Simulation summary

monoclinic ordered Pb₂CdTe₂.₅Se₀.₅ [C2/m]; PET-MAD-S 1.6 (machine-learned potential) (remark: doubtful: the cell and its end members may not have kept one structure); energy of mixing ΔE_mix (reference states: Pb₂CdSe₃ and Pb₂CdTe₃, both in space group Immm) 7.279 meV per atom
monoclinic ordered Pb₂CdTe₁.₅Se₁.₅ [C2]; GGA-PBEsol (remark: doubtful: the cell and its end members may not have kept one structure); energy of mixing ΔE_mix (reference states: Pb₂CdSe₃ and Pb₂CdTe₃, both in space group Immm) 13.11 meV per atom